Calculated properties

Compound  Space group  Case  Theory  Result
SrMgZnGa2  I-4m2  -  PBEsol  density of states within about 0.4 eV of the Fermi level 0.411 states/eV per atom; shear modulus (Hill average) 33.86 GPa; Young's modulus (Hill average) 83.13 GPa; elastic constant C11 94.23 GPa; elastic constant C12 20.71 GPa; elastic constant C13 34.67 GPa
TaWSi  Pnma  Mo substituting for Ta, 1 in 8  r2SCAN  density of states within about 0.4 eV of the Fermi level 0.565 states/eV per atom